Computed values

We ran r2SCAN + harmonic transition-state theory on regular silicon-oxygen bond near the interface of amorphous Al2O3 on amorphous SiO2 (0.4 Å into the amorphous Al2O3 from interface 1, total charge 0, reaction: among the atoms of Si-O + a free H atom, a step that breaks Al-O, Al-O and Al-O and forms Al-O and O-H) (remark: one path at one site in one model; a more direct path may be much lower; only H's modes are counted, with one too many at the saddle; no tunnelling; not checked against measurements) and found that its hydrogen/deuterium rate ratio of the forward reaction at 125 °C is 0.7, its hydrogen/deuterium rate ratio of the forward reaction at 400 °C is 0.9, its reverse H/D kinetic isotope effect at 125 °C is 3.7 and its reverse H/D kinetic isotope effect at 400 °C is 2.0.